Calculated properties

Task: estimate the AM05 result for TaVO5 (C2/m) (+2% biaxial strain in the (001) plane).
Answer: calculated lowest direct band-gap energy E$_{dir}$ 1.593 eV

Task: estimate the HSE06@PBE result for monoclinic SiWO$_{5}$ (Pm) (+1.5% biaxial strain in the (001) plane).
Answer: calculated electronic band gap 4.17 eV

Task: estimate the PBE result for cubic Pd$_{3}$Al (Pm$\bar{3}$m).
Answer: N(E) within ~0.2 eV of E$_{F}$ 0.803 states/eV per atom and mean Fermi speed 3.405 10⁵ m/s

Q: What does PBE give for monoclinic TaNb$_{3}$C$_{2}$N$_{2}$ (Cm) (+2% uniaxial strain along [010])?
A: The N(E) within ~0.2 eV of E$_{F}$ is 0.421 states/eV per atom.

Task: estimate the PBE+U result for Na3LiV4O12 (C2).
Answer: maximum local spin moment 0.000 μB

Task: estimate the LDA result for β-InSe.
Answer: volume 28.4 Å^3/atom

Q: What does PBEsol give for rhombohedral Li$_{8}$PbO$_{6}$ (R$\bar{3}$) (+6.75% shear strain between [1-100] and [0001])?
A: The ε$_{s}$ is 12.3.

Q: What does LDA give for In2GaAlSe6 (Cm)?
A: The volume is 23.5 Å^3/atom.